First-principles data

tetragonal Fe2Rh4ZnAl (space group P4/mmm, tetragonal)
functional: DFT (r2SCAN)
logarithmic derivative of the magnetic moment with respect to volume: 0.24
bulk modulus (K): 216 GPa

monoclinic Ba8Sr2Ca (space group C2/m, monoclinic)
functional: DFT (r2SCAN)
logarithmic derivative of the magnetic moment with respect to volume: 0.45
bulk modulus (K): 9.3 GPa

tetragonal HfFe4Ge6 (space group I-42m, tetragonal)
functional: DFT (r2SCAN)
logarithmic derivative of the magnetic moment with respect to volume: 9.15
bulk modulus (K): 123 GPa

tetragonal Y2TiZnAs2O2 (space group P-4m2, tetragonal)
functional: DFT (r2SCAN)
logarithmic derivative of the magnetic moment with respect to volume: 9.74
bulk modulus (K): 85.8 GPa

trigonal MgSnVF6 (space group P-31c, trigonal)
functional: r2SCAN+U
logarithmic derivative of the magnetic moment with respect to volume: 0.01
bulk modulus (K): 70.7 GPa

hexagonal ScMn3Rh3P4 (space group P-6m2, hexagonal)
functional: DFT (r2SCAN)
logarithmic derivative of the magnetic moment with respect to volume: 1.16
bulk modulus (K): 140 GPa

TiMn2 (space group P63/mmc)
functional: DFT (r2SCAN)
logarithmic derivative of the magnetic moment with respect to volume: 1.83
bulk modulus (K): 86.4 GPa

orthorhombic Fe2Al (space group Cmcm, orthorhombic)
functional: DFT (r2SCAN)
logarithmic derivative of the magnetic moment with respect to volume: 0.69
bulk modulus (K): 146 GPa

orthorhombic Sc5In (space group Cmmm, orthorhombic)
functional: DFT (r2SCAN)
logarithmic derivative of the magnetic moment with respect to volume: 0.74
bulk modulus (K): 62.0 GPa

Fe3Pt (space group I4/mmm)
functional: DFT (r2SCAN)
logarithmic derivative of the magnetic moment with respect to volume: 0.51
bulk modulus (K): 178 GPa

tetragonal Sc4Co (space group I41/amd, tetragonal)
functional: DFT (r2SCAN)
logarithmic derivative of the magnetic moment with respect to volume: 0.55
bulk modulus (K): 64.0 GPa

NbV4Ru5 (space group P4/mmm)
functional: DFT (r2SCAN)
logarithmic derivative of the magnetic moment with respect to volume: 5.74
bulk modulus (K): 251 GPa